Crystal & System & Functional & Remark & Initial-state chemical shift of the O 1s binding energy from its mean in the defect-free film [eV] & Defect-induced initial-state shift in the O 1s binding energy of the same atom [eV] \\
\hline
a-InGaZnO$_4$ (cooling rate 3 K/ps) & O atom (bonded to 1 In, 1 Ga and 1 Zn; 3.20 Å from the defect) at interstitial H (charge -1; as a hydroxyl; nearest metals Ga at 2.3 Å, Ga at 2.5 Å, In at 2.7 Å, In at 2.9 Å and Ga at 2.9 Å) & r2SCAN & not checked against measurements; a learned potential made the glass; it may ionize in a larger cell; metals trap two of the electrons, and in HSE06 such forms are almost never as stable as charge +1; includes a lasting rearrangement of the glass; without the cell's charged background, about 0.2 eV higher per unit of positive charge; with the core hole its sign may differ & 0.17 & -0.21 \\